DFT results

## vulcanite (cupric telluride), ultrathin sheet, 1L
DFT (LDA) results
electron work function: 4.57 eV

## B1 hafnium(IV) carbide, (001) surface, 4.6 Å thick
DFT-PBEsol results
E$_{surf}$: 2.09 J/m^2
observed: HfC (phase not stated): mean surface energy = 2.13 J/m² (1723 K, multiphase equilibrium)

## WMoSe$_{4}$ (tungsten molybdenum selenide) [C2/m, #12], ultrathin sheet, 2L
PET-OMat-S+D3(BJ) (machine-learned potential) results
cleaving energy: 0.57 J/m^2

## LiBe$_{2}$PbGe (lithium beryllium lead germanide) [P4/nmm, #129], (100) surface, 5.9 Å thick
PET-MAD-S 1.6 (machine-learned potential) results
E$_{surf}$: 0.48 J/m^2

## intermetallic NiCuAl$_{2}$ [P4/mmm, #123], (110) surface, 4.1 Å thick
DFT-PBE results
electron work function: 4.69 eV

## BaSrF$_{4}$ (barium strontium fluoride) [R$\bar{3}$m, #166]
PET-MAD-S 1.6 (machine-learned potential) results
elastic tensor component C$_{44}$: 32.07 GPa
polycrystalline Poisson's ratio ν (Hill average): 0.298
longitudinal sound speed in the polycrystalline material: 4.812 km/s
polycrystalline shear wave velocity: 2.579 km/s
Debye temperature from elastic constants: 327.3 K

## GaB$_{2}$Al$_{3}$N$_{6}$ [P31m, #157]
DFT-PBEsol results
length of lattice vector a: 5.094 angstrom
length of lattice vector c: 4.766 angstrom

## ThS$_{3}$ (thorium sulfide) [P2$_{1}$/m, #11]
DFT (LDA) results
remark: doubtful
directionally averaged hole effective mass (harmonic mean): 1.182 m₀

## intermetallic NiCu$_{3}$ [Pmmm, #47], (110) surface, 6.2 Å thick
EAM (force field) results
E$_{surf}$: 2.19 J/m^2

## Al3SbAs2 [P3m1], (11-20) surface, 8.3 Å film
DFT-PBEsol results
remark: doubtful: it includes the strain energy of another functional's geometry
E$_{surf}$: 0.67 J/m^2

## Mg$_{2}$ZnO$_{3}$ (magnesium zinc oxide) [P$\bar{3}$m1, #164], V$_\text{Zn}^{0}$ center, +3% biaxial strain in the (0001) plane (cubic {111}), 24-atom supercell
PBE0 results
theoretical largest energy gap near the Fermi level: 4.031 eV
theoretical E$_{LUMO}$ − E$_{HOMO}$: 0.000 eV
total spin moment per cell: 2 μ_B
largest on-site spin moment: 0.218 μ_B

## SiGe$_{3}$C$_{4}$ [P$\bar{4}$3m, #215], Sb$_\text{Si}$ center, substitution level 1/4
DFT-r2SCAN results
length of lattice vector a: 4.559 angstrom
average distance from the dopant site to its 4 nearest neighbors: 2.108 angstrom
ΔV/V (per-atom volumes): 2.902 %

## PbSnSe$_{2}$ (lead tin selenide) [R$\bar{3}$m, #166], Li$_\text{i}^{0}$ center, periodic cell with 28 atoms
DFT (LDA) results
maximum atomic displacement in the host lattice: 0.270 angstrom

## GaAlN2 [P4/mmm], (110) surface, 8.3 Å film
DFT-PBEsol results
E$_{surf}$: 1.24 J/m^2

## Al$_{2}$Se$_{2}$ClBr [Pmm2, #25], Sb$_\text{Se}$ center (site 1 of 2), (001) biaxial strain ε$_{∥}$ = -1.2% (ordered-cell indexing), 12.5% Sb
DFT (LDA) results
remark: doubtful
total spin moment per cell: 0.000 μ_B
largest on-site spin moment: 0.000 μ_B

## SnSi$_{5}$ (tin silicide) [Cm, #8]
DFT-PBEsol results
theoretical band gap: 0.24 eV

## trigermanium tetranitride (Ge$_{3}$N$_{4}$) [I$\bar{4}$3d, #220], C$_\text{N}$ center, substitution level 1/16
DFT-r2SCAN results
length of lattice vector a: 6.830 angstrom
average distance from the dopant site to its 3 nearest neighbors: 1.906 angstrom
ΔV/V (per-atom volumes): 1.081 %

## intermetallic Zr$_{2}$Ag [I4/mmm, #139]
DFT-PBE results
remark: doubtful: the k-mesh, or the interpolation on it, may be too coarse
electronic DOS in a window of about ±0.4 eV centered on the Fermi energy: 0.711 states/eV per atom

## In4AlGa3P8 [P3m1]
MACE-MPA-0 (machine-learned potential) results
elastic tensor component C$_{44}$: 31.83 GPa
Γ-point frequency of the computational cell's topmost phonon branch: 389.7 cm^-1
energy of mixing ΔE$_{mix}$ (reference states: InGaP$_{2}$ and InAlP$_{2}$, both in space group P3m1): -1.423 meV per atom
polycrystalline Poisson's ratio ν (Hill average): 0.295
Vickers hardness (empirical model): 5.206 GPa
longitudinal sound speed in the polycrystalline material: 5.362 km/s

## intermetallic RuNiAl$_{2}$ [Fm$\bar{3}$m, #225], Mn$_\text{Ni}$ center, substitution level 1/8
rev-vdW-DF2 results
remark: doubtful
spin polarisation of the electronic states near the Fermi level: -9.72 %
total spin moment per cell: 0.206 μ_B
largest on-site spin moment: 0.345 μ_B

## InGaPAs [R3m, #160], (11$\bar{2}$0) surface, 10.4 Å thick
HSE06@PBE results
theoretical band gap: 1.57 eV

## Cd$_{3}$ZnS$_{4}$ (cadmium zinc sulfide) [P$\bar{4}$3m, #215]
DFT-r2SCAN results
length of lattice vector a: 5.761 angstrom

## HfZr$_{2}$SSe$_{5}$ [Cm, #8]
PBE+D3(BJ) results
crystallographic density D$_{x}$: 6.072 g/cm³
mean nearest-neighbour distance: 2.630 angstrom
length of lattice vector a: 13.64 angstrom
unit cell dimension b: 3.716 angstrom
length of lattice vector c: 8.801 angstrom
β (conventional cell): 105.0 °

## Na$_{2}$TaNbO$_{6}$ (sodium tantalum niobium oxide) [R3, #146]
MACE-MPA-0+D3(BJ) (machine-learned potential) results
elastic tensor component C$_{44}$: 55.52 GPa
Γ-point frequency of the computational cell's topmost phonon branch: 924.0 cm^-1
polycrystalline Poisson's ratio ν (Hill average): 0.281
longitudinal sound speed in the polycrystalline material: 6.093 km/s
polycrystalline shear wave velocity: 3.365 km/s
Debye temperature from elastic constants: 486.2 K

## hafnium zirconate (HfZrO$_{4}$) [Pban, #50]
DFT-r2SCAN results
theoretical band gap: 4.79 eV

## Ge2SbGaTe4Se [P3m1], Bi substituting for Sb, 1 in 4
rVV10 results
substitution energy: -0.19 eV

## zirconium(IV) silicate (ZrSiO$_{4}$) [I$\bar{4}$m2, #119], (100) surface, 3.7 Å thick
DFT-PBE results
VBM depth below vacuum: 7.43 eV

## Hf$_{3}$Zr$_{2}$S$_{9}$Se [Cm, #8]
PET-OMat-S+D3(BJ) (machine-learned potential) results
minimum optical phonon frequency ω$_{min}$ at the Γ point (imaginary modes negative): 35.07 cm^-1

## HfSnO$_{4}$ (hafnium tin oxide) [Cmmm, #65], (010) surface, 13.8 Å thick
DFT-PBE results
CBM depth below vacuum: 5.62 eV

## zinc-blende AlP [F-43m]
GFN1-xTB (tight binding) results
volume: 21.5 Å^3/atom

## Bi$_{4}$S$_{4}$ICl$_{3}$ [Pm, #6]
PBE+D3(BJ) results
heat of formation: -0.75 eV/atom

## In$_{2}$GaAs$_{2}$Sb [P3m1, #156], V$_\text{In}^{0}$ center (next to 4 As), periodic cell with 24 atoms
DFT-PBE results
electronic DOS in a window of about ±0.4 eV centered on the Fermi energy: 0.360 states/eV per atom